First-principles data

With r2SCAN+U, we obtain for MnAs2O7 in R-3 an E_f of -1.47 eV atom⁻¹. With G₀W₀@r2SCAN, we obtain for SrAgP in P63/mmc (start: r²SCAN) a lowest direct QP gap from one-shot GW starting from r2SCAN of 0.89 eV and a difference between the direct and fundamental band gaps (G0W0 from r2SCAN) of 0.00 eV. Calculations on GaCoMnV in F-43m, cubic with PBE yield an E_f of -0.26 eV atom⁻¹. Calculations on VBaKS4 in I-4, tetragonal with PBE yield a crystal density of 2.81 g/cc, an energy above the lowest-energy combination of other phases of 69 meV atom⁻¹ and a cohesive energy (E_coh) of 4.19 eV atom⁻¹. With r2SCAN+rVV10, we obtain for Tc2FeO8 in C2/m, monoclinic a mean atomic volume of 14.2 A^3/atom. Calculations on Os2Sc3B in Fd-3m, cubic with r²SCAN yield a largest atom-resolved magnetic moment of 0.06 μB, a magnetization of 0.06 T, a spin polarization ratio at the Fermi energy (absolute value) of 19 % and an energy gain of the FM state over the most stable alternative spin configuration of 10 meV per magnetic atom. Calculations on BaPtF6 in R-3 with HSEsol yield a calculated bandgap of 5.03 eV. With PBE, we obtain for Gd5P3Se3 in Pmmm, orthorhombic a net magnetization of 0.00 Bohr magnetons per atom. Calculations on ZrRb2Se3 in C2/c, monoclinic with HSEsol yield a calculated minimum direct energy gap of 2.07 eV, a crystal density of 4.08 g/cc and an energy above the lowest-energy combination of other phases of -50 meV atom⁻¹. Calculations on RuCoCl6 in R3, rhombohedral with r2SCAN+U+rVV10 yield a largest atom-resolved magnetic moment of 2.63 μB and a magnetization of 0.06 T. With PBE, we obtain for Ru2NbTi in P4/mmm, tetragonal a shear modulus G of 71 GPa and a Young's modulus E of 193 GPa. Calculations on MnSi2O5 in C2/c with r2SCAN+U yield a crystal density of 4.08 g/cc and an energy above the lowest-energy combination of other phases of 73 meV atom⁻¹.